First-principles data

crystal; symmetry; case; theory; remark; density of states N(E) averaged over approximately EF ± 0.4 eV [states/eV per atom]
ordered W0.5Mo0.5N; P3m1; -; DFT (PBEsol); -; 0.661
HfMoN2; P-6m2; -; vdW-DF-C09; -; 0.547
MoTaSe2S2; P-6m2; Sb_Ta, Sb doping level: 25%; DFT-LDA; doubtful: the average over energy may be far from the value at the Fermi level itself, and can even change the other way; 0.297
TiMoN2; P3m1; v_N (q = 0) (site 2 of 4), 32-atom supercell; r2SCAN meta-GGA; -; 0.553
orthorhombic platinum silicide; Pnma; (010) facet, t_film = 7.2 Å; optB88-vdW; -; 0.393
ordered Ta0.5Nb0.5As0.5P0.5; Imm2; Sn_As, Sn doping level: 11.1%; r2SCAN meta-GGA; -; 0.234
HfZrTiN3; P3m1; -; DFT-LDA; -; 0.338
pyrite copper disulfide; -; Te_S, Te doping level: 6.25%; DFT-LDA; -; 0.480
A15 Zr3Au; -; -; r2SCAN meta-GGA; -; 0.861
Hf3NbO8; I-42m; v_O (q = 0) (10-fold site), 24-atom supercell; DFT (PBE); doubtful; 0.302
TiMoS4; P-6m2; -; GFN1-xTB (tight binding); -; 0.305
Ti2TaVSi4; Pmm2; neutral Ta-on-V antisite, 32-atom cell; DFT (PBE); -; 0.558
ordered Mo0.5W0.5Si2; Cmmm; v_Mo (q = 0), 36-atom supercell; r2SCAN+rVV10; -; 0.104
AgSe; F-43m; v_Ag (q = 0), 32-atom supercell; DFT (PBEsol); -; 0.819
manganese; Fm-3m; -; WC; doubtful; 1.516
TaW3Si8; Cmmm; -; DFT (PBEsol); -; 0.232